DFT results

C8H8N8S2Zn [P-1]
functional: r2SCAN+rVV10 shifted to the HSE06 gap
photon energy hν at the 1 per micron onset of direct absorption: 4.84 eV
calculated excess of the optical onset over the energy gap: 0.05 eV
photon energy hν at the 10 per micron onset of direct absorption: 5.03 eV
direct-transition absorption coefficient α(589 nm): 0.00 per μm
ideal solar cell efficiency for a 0.5 μm thick absorber with direct absorption only: 0.0 %